Ca2Pd2P (Immm, #71) by DFT-r2SCAN → unscreened free-electron (Drude) plasma energy 3.69 eV, lowest principal unscreened plasma frequency 0.34 eV, ħω of the lowest plasmon 11.27 eV, threshold photon energy ħω_ib for interband absorption 0.40 eV, solar absorptivity of the opaque material 51 %, VLT (10 nm film) 27 %
HfAuIn2 (P4/mmm, #123) by DFT-r2SCAN → unscreened free-electron (Drude) plasma energy 5.00 eV, lowest principal unscreened plasma frequency 4.87 eV, ħω of the lowest plasmon 12.73 eV, solar absorptivity of the opaque material 43 %, VLT (10 nm film) 18 %, hyperbolic bandwidth 0.00 eV
YRhGe2 (Immm, #71) by DFT-r2SCAN → unscreened free-electron (Drude) plasma energy 3.26 eV, lowest principal unscreened plasma frequency 1.93 eV, ħω of the lowest plasmon 17.12 eV, solar absorptivity of the opaque material 49 %, VLT (10 nm film) 27 %, hyperbolic bandwidth 0.00 eV
LaYRh2 (P4/mmm, #123) by DFT-r2SCAN → unscreened free-electron (Drude) plasma energy 3.92 eV, lowest principal unscreened plasma frequency 3.45 eV, ħω of the lowest plasmon 10.82 eV, plasmonic quality factor −ε_1/ε_2 at 633 nm 0.19, solar absorptivity of the opaque material 42 %, VLT (10 nm film) 32 %
HfNi3Pt4 (I4/mmm) by DFT-r2SCAN → unscreened free-electron (Drude) plasma energy 3.37 eV, lowest principal unscreened plasma frequency 2.81 eV, ħω of the lowest plasmon 22.21 eV, plasmonic quality factor −ε_1/ε_2 at 633 nm 0.01, solar absorptivity of the opaque material 37 %, VLT (10 nm film) 19 %
CuAuZn2 (Pmmn) by DFT-r2SCAN → unscreened free-electron (Drude) plasma energy 8.73 eV, lowest principal unscreened plasma frequency 8.47 eV, ħω of the lowest plasmon 12.51 eV, plasmonic quality factor −ε_1/ε_2 at 633 nm 2.0, solar absorptivity of the opaque material 19 %, VLT (10 nm film) 43 %
La3Pd8Zn3 (C2/m, #12) by DFT-r2SCAN → unscreened free-electron (Drude) plasma energy 3.48 eV, lowest principal unscreened plasma frequency 3.16 eV, ħω of the lowest plasmon 9.31 eV, plasmonic quality factor −ε_1/ε_2 at 633 nm 0.01, solar absorptivity of the opaque material 43 %, VLT (10 nm film) 28 %
CaAg2Al (Pnma) by DFT-r2SCAN → unscreened free-electron (Drude) plasma energy 3.38 eV, lowest principal unscreened plasma frequency 2.40 eV, ħω of the lowest plasmon 9.65 eV, plasmonic quality factor −ε_1/ε_2 at 633 nm 0.55, solar absorptivity of the opaque material 34 %, VLT (10 nm film) 25 %